Compound  Space group  System  Theory  Remark  Result
Ta2VNbO10  Amm2  -  DFT-PBE  doubtful  mean electron mass 1.28 electron masses
rock-salt InN  Fm-3m  neutral point defect V(N), 32-atom cell, N-rich growth conditions  DFT-PBE  -  defect formation energy 0.97 eV
SiGe (010)  Cm  7.9 Å layer with hydrogen surface passivation  HSEsol  -  ionization potential 5.08 eV
GaAlAsSb  P3m1  point defect Cd(Al), 1 in every 9 substituted  DFT (LDA)  doubtful: it includes the strain energy of another functional's geometry  substitution energy 1.02 eV